First-principles data

With r2SCAN meta-GGA, we obtain for a vacancy of Ga in wurtzite GaN (P63mc) (net spin 2 μB at charge -1 and 1 μB at charge -2) (remark: the carrier moves to other atoms on the way, and a lower barrier may exist; such barriers missed their lab check, and real ones can be far lower) a classical electron-capture energy barrier from the crossing of the configuration-coordinate curves, initial charge -1 of 0.56 eV and a Marcus barrier height for electron trapping at the defect with charge -1 of 0.33 eV.
With HISS, we obtain for C interstitial near the amorphous Al2O3/amorphous InGaZn4O7 interface (1.3 Å into the amorphous Al2O3 from interface 2, bonded to 2 O + 1 Zn at charge +2, bonded to 1 Al + 1 In + 2 O at charge 0) (remark: one site in one model; shallow levels aren't counted; includes a wider rearrangement of the stack; its depth differs with its charge) a lowest-formation-energy charge state with the Fermi level at the valence band edge of amorphous InGaZn4O7 of 2 e and a defect charge state with the Fermi level at the conduction band edge of amorphous InGaZn4O7 of 0.00 e.